First-principles data

Calculations on Mn3Sn (I4/mmm) with SevenNet-l3i5 (machine-learned potential) (remark: doubtful: it relaxed to a cell whose proportions differ from the given one's by over 8%) yield a formation energy of 0.13 eV per atom.